DFT results

r²SCAN+rVV10 gives the reaction In-O + H2 → In-H + H-O of one molecule with one In-O bond in a-InGaZnO4 (for cleavage of one typical In–O bond of length 2.26 Å, In center bound to 6 O, departing O bound to 2 Zn and 2 In, angles at O of 90°, 99° and 132° to the bond) (remark: a learned potential made the glass) a ZPE correction to the energy of the unreacted molecule next to the bond (relative to the free gas and bare glass) of 0.16 eV.

r²SCAN+rVV10 predicts that the reaction Si-O + H2 → Si-H + H-O of one molecule with one Si-O bond in amorphous Si4O5N2 (at one 1.65 Å bond picked for a low transition state and for a low product, with the attacked Si bonded to 2 O and 2 N, and the leaving O to 2 Si at an angle of 91° to the bond) (remark: a learned potential made the glass) has a ZPE correction to the energy of the unreacted molecule next to the bond (relative to the free gas and bare glass) of 0.16 eV and a ΔE_ZPE for the reaction (starting from the free gas and the empty glass) of 0.26 eV.